Simulation summary

gaseous Ag(NH3), name: amminesilver by binary-encounter-Bethe (BEB) theory on G0W0 levels//ωB97X-D3(BJ) (remark: not checked against measurements) => peak value of the total electron ionisation cross-section Q_ion 10.4 Å², incident electron energy at maximum ionization cross section 72 eV
gaseous MnCp(CO)(SMe2), name: carbonyl(cyclopentadienyl)(dimethyl sulfide)manganese by binary-encounter-Bethe (BEB) theory on G0W0 levels//ωB97X-D3(BJ) (remark: not checked against measurements) => peak value of the total electron ionisation cross-section Q_ion 30.7 Å², incident electron energy at maximum ionization cross section 76 eV
gaseous BCl3(py), name: trichloro(pyridine)boron by binary-encounter-Bethe (BEB) theory on G0W0 levels//ωB97X-D3(BJ) (remark: this method missed its lab check) => peak value of the total electron ionisation cross-section Q_ion 25.2 Å²
gaseous TeHBr, name: bromohydridotellurium by binary-encounter-Bethe (BEB) theory on Hartree-Fock orbitals with an ωB97M-V threshold (remark: this method missed its lab check) => peak value of the total electron ionisation cross-section Q_ion 9.66 Å²
gaseous Zn(SiMe3), name: (trimethylsilyl)zinc by binary-encounter-Bethe (BEB) theory on G0W0 levels//ωB97X-D3(BJ) (remark: this method missed its lab check) => peak value of the total electron ionisation cross-section Q_ion 17.2 Å²
gaseous SnMe(NH2)3, name: triamido(methyl)tin by binary-encounter-Bethe (BEB) theory on G0W0 levels//ωB97X-D3(BJ) (remark: this method missed its lab check) => peak value of the total electron ionisation cross-section Q_ion 15.9 Å²
gaseous CuH(acac), name: (acetylacetonato)hydridocopper by binary-encounter-Bethe (BEB) theory on G0W0 levels//ωB97X-D3(BJ) (remark: not checked against measurements) => peak value of the total electron ionisation cross-section Q_ion 18.4 Å², incident electron energy at maximum ionization cross section 90 eV
gaseous SbCl2(SH), name: dichloro(sulfanyl)antimony by binary-encounter-Bethe (BEB) theory on Hartree-Fock orbitals with an ωB97M-V threshold (remark: this method missed its lab check) => peak value of the total electron ionisation cross-section Q_ion 14.1 Å²
gaseous SnH2(NHMe2), name: (dimethylamine)dihydridotin by binary-encounter-Bethe (BEB) theory on Hartree-Fock orbitals with an ωB97M-V threshold (remark: this method missed its lab check) => peak value of the total electron ionisation cross-section Q_ion 13.3 Å²
gaseous BMe3(thf), name: trimethyl(tetrahydrofuran)boron by binary-encounter-Bethe (BEB) theory on G0W0 levels//ωB97X-D3(BJ) (remark: this method missed its lab check) => peak value of the total electron ionisation cross-section Q_ion 24.9 Å²
gaseous SiOBr2, name: dibromooxosilicon by binary-encounter-Bethe (BEB) theory on G0W0 levels//ωB97X-D3(BJ) (remark: this method missed its lab check) => peak value of the total electron ionisation cross-section Q_ion 12.1 Å²
gaseous CoCl2(PMe3), name: dichloro(trimethylphosphine)cobalt by binary-encounter-Bethe (BEB) theory on G0W0 levels//ωB97X-D3(BJ) (remark: not checked against measurements) => peak value of the total electron ionisation cross-section Q_ion 22.6 Å², incident electron energy at maximum ionization cross section 76 eV
gaseous HfCl2Br2, name: dibromodichlorohafnium by binary-encounter-Bethe (BEB) theory on G0W0 levels//ωB97X-D3(BJ) (remark: not checked against measurements) => peak value of the total electron ionisation cross-section Q_ion 18.8 Å², incident electron energy at maximum ionization cross section 66 eV
gaseous CBr, name: bromomethylidyne radical by binary-encounter-Bethe (BEB) theory on Hartree-Fock orbitals with an ωB97M-V threshold (remark: this method missed its lab check) => peak value of the total electron ionisation cross-section Q_ion 5.73 Å²
gaseous MgH(OMe), name: hydrido(methoxo)magnesium by binary-encounter-Bethe (BEB) theory on Hartree-Fock orbitals with an ωB97M-V threshold (remark: this method missed its lab check) => peak value of the total electron ionisation cross-section Q_ion 8.14 Å²
gaseous ZrCl4(C2H4), name: tetrachloro(ethylene)zirconium by binary-encounter-Bethe (BEB) theory on G0W0 levels//ωB97X-D3(BJ) (remark: not checked against measurements) => peak value of the total electron ionisation cross-section Q_ion 23.1 Å², incident electron energy at maximum ionization cross section 70 eV